Computed values

At the r²SCAN level, MgYCu2 (P63/mmc) shows a phonon-limited basal-plane resistivity at room temperature of 25.41 uOhm cm, a ρph(300 K) along c of 26.25 uOhm cm, an electron-phonon mass enhancement parameter λ of 0.587 and an average distance an electron travels between collisions at room temperature of 4.459 nm.

At the r²SCAN level, Ti₃SnN₂ (P6₃/mmc) shows a phonon-limited basal-plane resistivity at room temperature of 62.13 uOhm cm, a ρph(300 K) along c of 64.02 uOhm cm, an electron-phonon mass enhancement parameter λ of 0.635 and an average distance an electron travels between collisions at room temperature of 2.861 nm.

According to r²SCAN, YAu5 (P4/mmm) has a phonon-limited basal-plane resistivity at room temperature of 14.92 uOhm cm, a ρph(300 K) along c of 16.44 uOhm cm, an electron-phonon mass enhancement parameter λ of 0.469 and an average distance an electron travels between collisions at room temperature of 10.39 nm.

According to r²SCAN, ZrPd6In (P4/mmm) has a phonon-limited basal-plane resistivity at room temperature of 7.098 uOhm cm, a ρph(300 K) along c of 11.89 uOhm cm, an electron-phonon mass enhancement parameter λ of 0.083 and an average distance an electron travels between collisions at room temperature of 35.88 nm.

At the GGA-PBEsol level, Ba₂GaAl (R3m) (remark: doubtful) shows a phonon-limited basal-plane resistivity at room temperature of 83.08 uOhm cm, a ρph(300 K) along c of 72.59 uOhm cm, an electron-phonon mass enhancement parameter λ of 0.194 and an average distance an electron travels between collisions at room temperature of 8.484 nm.

According to GGA-PBEsol, Sc₂S (P6₃mc) (remark: doubtful) has a phonon-limited basal-plane resistivity at room temperature of 104.0 uOhm cm, a ρph(300 K) along c of 99.75 uOhm cm, an electron-phonon mass enhancement parameter λ of 0.607 and an average distance an electron travels between collisions at room temperature of 4.135 nm.

At the r²SCAN level, HfTiAl₆ (P4/mmm) shows a phonon-limited basal-plane resistivity at room temperature of 10.19 uOhm cm, a ρph(300 K) along c of 10.38 uOhm cm, an electron-phonon mass enhancement parameter λ of 0.363 and an average distance an electron travels between collisions at room temperature of 9.657 nm.

At the r²SCAN level, Hf₃NbCN₃ (P3m1) (on the lattice of Hf3ZrCN3) shows a phonon-limited basal-plane resistivity at room temperature of 141.0 uOhm cm, a ρph(300 K) along c of 50.87 uOhm cm, an electron-phonon mass enhancement parameter λ of 0.874 and an average distance an electron travels between collisions at room temperature of 3.229 nm.

At the GGA-PBEsol level, Mg₂PtSi (P6₃/mmc) shows a phonon-limited basal-plane resistivity at room temperature of 9.569 uOhm cm, a ρph(300 K) along c of 65.53 uOhm cm, an electron-phonon mass enhancement parameter λ of 0.283 and an average distance an electron travels between collisions at room temperature of 15.28 nm.

At the GGA-PBEsol level, ZrAu (P4/mmm) (on the lattice of TiAu) shows a phonon-limited basal-plane resistivity at room temperature of 8.085 uOhm cm, a ρph(300 K) along c of 9.255 uOhm cm, an electron-phonon mass enhancement parameter λ of 0.468 and an average distance an electron travels between collisions at room temperature of 7.921 nm.

According to r²SCAN, LaCoIn₅ (P4/mmm) has a phonon-limited basal-plane resistivity at room temperature of 13.17 uOhm cm, a ρph(300 K) along c of 23.47 uOhm cm, an electron-phonon mass enhancement parameter λ of 0.229 and an average distance an electron travels between collisions at room temperature of 12.95 nm.

At the r²SCAN level, NbW₃VC₅ (P3m1) shows a phonon-limited basal-plane resistivity at room temperature of 41.86 uOhm cm, a ρph(300 K) along c of 248.9 uOhm cm, an electron-phonon mass enhancement parameter λ of 0.861 and an average distance an electron travels between collisions at room temperature of 3.915 nm.